- CoNiB [Fmmm]: DFT-PBEsol a 4.152 Å, cell parameter along the b axis 6.935 Å, unit cell dimension c 6.987 Å, calculated density 8.480 g/cm^3, nearest-neighbor distance averaged over all atoms 2.097 Å, minimum first-shell coordination distance d_min of Ni 2.111 Å
- LaCoInGa [Cmmm]: MACE-MPA-0 (machine-learned potential) wavenumber of the lowest-lying optical phonon at the Brillouin zone centre (negative if imaginary) 49.78 1/cm
- alpha2-Ti3Ga, -0.75% strain applied along the [11-20] axis: PET-MAD-S 1.6+D3(BJ) (machine-learned potential) wavenumber of the lowest-lying optical phonon at the Brillouin zone centre (negative if imaginary) 146.2 1/cm
- PbBiFeTiO6 [Imm2], (001) in-plane biaxial strain of +1%: DFT-r2SCAN atomic volume 13.3 Å3/atom